Calculated properties

## Zr₄Co₂N [Fd3̄m]
r2SCAN results
K0: 153 GPa

## HgPb₃ [Pm3̄m]
r2SCAN results
K0: 45 GPa

## MgZnO2 [Pbam]
r2SCAN results
K0: 128 GPa

## LiMg₁₄Ni₄TcO₂₀ [P2₁/m]
r²SCAN+U results
K0: 173 GPa

## BiAlSn₆O₁₆ [C2/m]
r2SCAN results
K0: 195 GPa

## Sr2SnSiAs4 [C2/c]
r2SCAN results
K0: 45 GPa

## Y2Ge3 [Fmmm]
r2SCAN results
K0: 76 GPa

## Na3CdSbO5 [P-1]
r2SCAN results
K0: 88 GPa

## VMoAl3Si [Pc]
PBEsol results
K0: 154 GPa

## Co13Zn2GeN3 [C2/m]
r2SCAN results
K0: 216 GPa

## Na2PtCuAl4Ge2 [P4mm]
r2SCAN results
K0: 75 GPa

## MoCoP [P6̄2m]
r2SCAN results
K0: 268 GPa